a 4-atom Ir cluster on monolayer WSe2, unreacted with the surface; rev-vdW-DF2 (remark: the same calculation in r2SCAN+rVV10 missed its lab check); energy of the heaped or upright form less the flat-lying form -0.87 eV
otherwise H-covered 4H-SiC(000-1), reaction H(g) + CH3* → CH2* + H2(g) (abstraction by a radical) at a surface C atom, a neighbouring C bears H, 0.98 nm² cell; ωB97M-V//r2SCAN+rVV10 with a CCSD(T) cluster correction (remark: not checked against measurements); ΔE_ads before reaction (negative if bound) 0.01 eV; energy change on going from the separated reactants to the separated products -0.28 eV; E_rxn with the gaseous product still adsorbed, relative to the separated reactants -0.34 eV; E_des of the gaseous product 0.06 eV
the reaction CHOH* → HCO* + H* on Si-terminated tetragonal WSi2(112); RPBE//rev-vdW-DF2 (remark: the surface itself rearranges); E_a from the adsorbed reactant 0.74 eV
bare TiSi2 (C54) (001), reaction HfCl4 → HfCl3* + Cl* at a full inhibitor layer of trimethoxy(propyl)silane (bound by Si(nPr)(OMe)3 → SiC5H13O2* + CH3O*; 1.3 per nm²), surface cell area 1.57 nm²; rev-vdW-DF2//r2SCAN+rVV10 (remark: not checked against measurements; from a constrained structure, not a true saddle; the inhibitors move aside, over an unknown barrier; the slab has a lower form); ΔE‡ relative to the separated reactants -2.48 eV; ΔE_TS = E_TS(with inhibitor) − E_TS(without inhibitor), best site on each surface 0.74 eV
reaction Ru(hfac)2(CO)2* + H* → Ru(hfac)(CO)2* + Hhfac* on Ru(0001), Hhfac: hexafluoroacetylacetone (enol), hfac: hexafluoroacetylacetonate; optB88-vdW//rev-vdW-DF2 (remark: this method puts whole depositions too far uphill); energy change of the surface reaction, each species adsorbed on its own -0.97 eV
reaction [TaO(C2H4NO2)(OH)2(H2O)] + C2H5NO2 ⇌ [TaO(C2H4NO2)2(OH)(H2O)] + H2O in aqueous solution, ligand, in any protonation state: glycinate; PBE0-D3(BJ)/SMD//B3LYP-D4 with no outer waters (remark: not checked against measurements, and ωB97M-V/SMD's mean absolute error on binding constants is 8.1 log units); logarithmic equilibrium constant log K at 25 °C 1.7
aluminum in Fm-3m, Au substituting for Al at an intrinsic stacking fault (ISF) on (111), relative to the bulk site; RPBE on rescaled r2SCAN geometries (VASP) (remark: not checked against measurements); segregation energy in a hexagonally stacked layer 1.2 Å from the fault centre 0.010 eV; site energy ΔE in a cubic (ABC) stacking environment, 3.5 Å from the central plane of the planar defect 0.053 eV; site energy ΔE in a cubic (ABC) stacking environment, 5.8 Å from the central plane of the planar defect -0.039 eV
Ta(NMe2)5 adsorbed on α-quartz SiO2(0001) with 9.7 geminal silanols per nm², coverage 0.70 per nm², intact; r2SCAN+rVV10 (remark: this method missed its lab check); adsorption energy E_ads (negative = exothermic) -0.78 eV
reaction Al(CH3)3* → Al(CH3)2* + CH3* on Al/Ni-terminated NiAl(110) precovered with 2.4 acac per nm², 1.64 nm² cell, acac: acetylacetonate; r2SCAN+rVV10//rev-vdW-DF2 (remark: the same calculation in rev-vdW-DF2 missed its lab check on clean surfaces' barriers); E_a from the adsorbed reactant 0.19 eV; transition-state energy relative to the gas-phase reactant -0.58 eV
Si(111), with one H on each top Si atom, then modified (H replaced by Cl: 5.2 per nm²), recoil ejection of SiCl from the surface, kick along the outward normal to the group SiCl as a whole, which has 3 Si-Si bonds to the surface and whose Si lies 2.07 Å below the highest atom, 1.15 nm² cell at 0 K; r2SCAN molecular dynamics (remark: this method missed its lab check on differences between elements' cohesive energies; the threshold for a recoil of one of its atoms alone could be quite different); recoil energy threshold 8.63 eV; ratio of the threshold recoil energy T_th to the fixed-atom removal energy E_rem 1.39
corundum (alumina), (Ga_Al–F_O) defect complex, charge +1, atom: Ga with 5 O at 1.84 to 2.05 Å and 1 F at 2.27 Å, part of the defect; PBEsol ΔSCF on r2SCAN geometries (remark: such values missed their lab check, which had only other elements); ΔE_B(Ga 2p) relative to Ga_Al (q = 0) 0.76 eV
gas-phase reaction ZnCl2 + H2O → ZnCl(OH) + HCl; r2SCAN-D4//PBE0-D3(BJ) (remark: not checked against measurements); reaction enthalpy change, ΔH_rxn (298 K) 83.6 kJ/mol